Formula	Space group	Case	Method	Remark	Result
Hf3TiN4 (hafnium titanium nitride)	Pmmm	-	AM05	-	ΔEf -2.0 eV/atom
Cu2CdSiSeSTe2	P1	-	HISS	-	conduction-band effective mass 0.17 mₑ
BaZn2Ge2 (barium zinc germanide)	I4/mmm	-	PBEsol	-	300 K lattice-scattering resistivity in the basal plane 34.76 uOhm cm; e-ph resistivity at 300 K (I ∥ c) 54.09 uOhm cm; electron-phonon coupling strength λ 0.394; electron MFP at 300 K 8.499 nm
HgZrF6 (mercury zirconium fluoride)	R-3	-	PET-MAD-S 1.6 (machine-learned potential)	doubtful: it relaxed to a cell whose proportions differ from the given one's by over 8%	G_Hill 9.13 GPa; aggregate Young's modulus Y (VRH) 20.90 GPa; C11 21.24 GPa; C12 -5.54 GPa; C13 10.08 GPa; C33 36.15 GPa
KInP2S6	Imm2	-	HSE06	doubtful: it includes the strain energy of another functional's geometry	mixing enthalpy with respect to Immm InPS3 and Immm KPS3 -2.467 meV/atom
ScCu2Si2 (scandium copper silicide)	I4/mmm	-	r2SCAN	-	V/N 14 Å3/atom
intermetallic ZrNbMn2	P4/mmm	-	PBEsol	-	calculated band gap Eg 0.0 eV
Ag2SiSe3	P2_1/c	-3.6% uniaxial strain along [010], other dimensions held	r2SCAN	-	E(ε) − E(0) 6.671 meV/atom; uniaxial stress (tension positive) -2.564 GPa
Ti2CrH2 (titanium chromium hydride)	I4/mmm	-	HSE06	-	electronic density of states near the Fermi level (within about 0.2 eV) 0.445 states/eV per atom
intermetallic Ta5V	Cmmm	+0.75% biaxial strain in the (010) plane	PBEsol	-	V/N 17 Å3/atom
intermetallic Be4IrIn	F-43m	-	PBEsol	-	calculated lowest direct band-gap energy E_dir 0.812 eV
NaLi3Te2	P-4m2	-	HSE06	-	calculated band gap Eg 3.4 eV
Al6AsSb5	P3m1	-	PET-OMAD-S (machine-learned potential)	-	V/N 28 Å3/atom
antiperovskite La3AlC	-	-	r2SCAN	without LO-TO splitting	highest Γ-point phonon frequency 137 cm-1
NaAgF2 (sodium silver fluoride)	P2_1/m	+1% uniaxial strain along [100]	PBEsol	doubtful	low-frequency dielectric constant 11
Mg2ZnP2	P3m1	-	r2SCAN	-	V/N 18 Å3/atom
SrRh2B2N	I4/mmm	at 5 GPa	LAK	-	electronic density of states near the Fermi level (within about 0.2 eV) 0.221 states/eV per atom
Cs2Li4BiSb (cesium lithium bismuth antimonide)	Pmm2	-	PBEsol	-	ΔEf -0.5 eV/atom
CaSb2S3O	Cm	on the lattice of CaIn2S3O	r2SCAN+D3(BJ)-ATM	doubtful	mean electronic dielectric constant ε∞ 8.652; direction-averaged n(0) 2.941
intermetallic LiLuAg	P-62m	-	HSE06	-	V/N 22 Å3/atom
intermetallic SrPtAuZn	R3m	on the lattice of SrPtCuZn	r2SCAN	without LO-TO splitting	highest Γ-point phonon frequency 217 cm-1
Ga2Al2PSb2As	C2	-	MS1	doubtful	conduction-band effective mass 0.14 mₑ
theta-Al2O3	-	-0.5% uniaxial strain along [010]	SevenNet-0 (machine-learned potential)	-	E(ε) − E(0) 0.230 meV/atom; uniaxial stress (tension positive) -1.529 GPa
CdMgS2 (cadmium magnesium sulfide)	P4/mmm	-	M05-2X	-	calculated lowest direct band-gap energy E_dir 5.043 eV